Formula & Symmetry & Theory & Bulk modulus B$_{0}$ [GPa] & experiment \\
\hline
SrCo2(PO4)2 & P-1 & r2SCAN+U & 87 & - \\
monoclinic Fe$_{2}$O$_{4}$Ti & C2/c & r2SCAN+U & 164 & Fe2O4Ti (spinel, Fd-3m): bulk modulus 147 GPa \\
cubic Au$_{3}$NbSe$_{4}$ & P$\bar{4}$3m & r2SCAN+rVV10 & 36 & - \\
tetragonal AgAl$_{2}$Ir$_{2}$NiTi$_{2}$ & P$\bar{4}$m2 & r2SCAN & 196 & - \\